{"compound": "TiN(111), with a full layer of O in the places of the next N, and H on one O in three versus amorphous Si3N4 with 4.3 NH2 and 4.3 NH per nm²", "system": "initial uptake of bis(acetylacetonato)dioxomolybdenum with no inhibitor, precursor at 10 Pa", "method": "transition-state theory on rev-vdW-DF2//r²SCAN+rVV10 (no better than guessing on published processes)", "remark": "this method missed its lab check on sticking probabilities; first steps on ideal surfaces, not a film's selectivity; one patch of a glass that a learned potential made; the slab has a lower form; this approach missed its lab check on selectivity; uptake on Si3N4 may be too low; uptake on oxidised TiN may be too low", "decimal log of the ratio of uptake rates on oxidized TiN and on Si3N4 at 150 °C": -6.6, "decimal log of the ratio of uptake rates on oxidized TiN and on Si3N4 at 250 °C": -5.4, "decimal log of the ratio of uptake rates on oxidized TiN and on Si3N4 at 350 °C": -4.7}